Compound; Space group; System; Theory; Remark; Result
Sc2RhIn8; P4/mmm; In_i^{×} defect, 33-atom cell; rev-vdW-DF2; -; DOS within ~0.4 eV of EF 0.441 states/eV per atom
FeCo2; C2/m; (110) surface, 13.6 Å film; HSEsol; -; theoretical band gap Eg 0.0 eV
La2Ni3Si2 (100) surface; C2/m; 9.5 Å film; hybrid DFT (HSE06); -; DOS within ~0.2 eV of EF 0.487 states/eV per atom
Ba2SrCaBi2; P-4m2; -; r²SCAN+rVV10; -; "DOS within ~0.4 eV of EF 1.089 states/eV per atom; energy relative to the composition-weighted average of BaCaBi and BaSrBi in their P4/nmm forms 8.299 meV per atom"
Sn3Ge2SiN8; R3m; C substituting for N (site 1 of 4), 1 in 32; HSEsol; -; "cell spin magnetic moment 1 Bohr magnetons; maximum spin magnetic moment on a single atom 0.274 Bohr magnetons"
MnIr4 (110) surface; I4/m; 4.2 Å film; HISS; not the ground state; "DOS within ~0.2 eV of EF 0.453 states/eV per atom; spin polarization around the Fermi energy 23.35 %; maximum spin magnetic moment on a single atom 4.162 Bohr magnetons"
HfRuCo4; F-43m; -; DFT (r2SCAN); -; average volume per atom 13 A^3/atom
In8Al4P6Sb3As3; Cm; -; PET-OMat-S (machine-learned potential); -; energy relative to the composition-weighted average of In4Al2P3As3 and In4Al2P3Sb3 in their P3m1 forms 2.893 meV per atom
Ag4In5; -; (100) film, about 10 Å thick; DFT (PBEsol); -; "unit cell dimension a 3.279 angstrom; b 11.70 angstrom; average nearest-neighbor distance ⟨dNN⟩ 2.871 angstrom; vertical distance between the top and bottom atoms 10.02 angstrom"
Ta2Rh3 (100) surface; Fdd2; 9.4 Å film; DFT (r2SCAN); -; "average nearest-neighbor distance ⟨dNN⟩ 2.577 angstrom; slab thickness between the outermost nuclei 7.865 angstrom; minimum distance between any two atoms 2.516 angstrom"
β-Co2As2O7; C2/m; (110) surface, 9.9 Å film; HLE16; -; workfunction 8.0 eV
SrCa3Ge2O8; Amm2; -; rigid-ion Morse (force field); -; "vt (polycrystal) 3.966 km s⁻¹; ΘD (elastic) 574.0 K"
BiRu2AlO6; R3; V_Ru^{×} defect (site 2 of 2), 40-atom cell; DFT (PBEsol); -; "DOS within ~0.4 eV of EF 0.500 states/eV per atom; spin polarization around the Fermi energy -29.40 %; cell spin magnetic moment 9.679 Bohr magnetons; maximum spin magnetic moment on a single atom 0.876 Bohr magnetons"
Cd4STe3; Pmn2_1; As_Te defect (site 2 of 2), 8.33% As; DFT (r2SCAN); -; "unit cell dimension a 8.933 angstrom; b 7.792 angstrom; c lattice constant 7.364 angstrom; average nearest-neighbor distance at the 4-coordinate dopant site 2.598 angstrom; volumetric strain based on volume per atom -1.511 %"
HfNb2V3N6; P3m1; v_Hf^{×} defect, 48-atom cell; DFT (r2SCAN); -; DOS within ~0.4 eV of EF 0.356 states/eV per atom
Ir4Co6NiPtAl4; Fmmm; -; SOGGA; doubtful: it includes the strain energy of another functional's geometry; energy relative to the composition-weighted average of Ir2Co3NiAl2 and Ir2Co3PtAl2 in their Pmmm forms 5.704 meV per atom